Q: What does r2SCAN give for TaAuF6 (R-3)?
A: The energy above the convex hull is 104 meV per atom, the E_coh per atom is 4.77 eV atom⁻¹, the crystallographic density D_x is 6.26 g/cc and the formation energy per atom including spin-orbit coupling is -2.670 eV atom⁻¹.

Q: What does r2SCAN give for NbNiPt5 (P4/mmm)?
A: The Nb 4d partial density of states at the Fermi level per eV per Nb atom is 0.41, the Ni 3d partial density of states at the Fermi level per eV per Ni atom is 1.03 and the Pt 5d partial density of states at the Fermi level per eV per Pt atom is 0.48.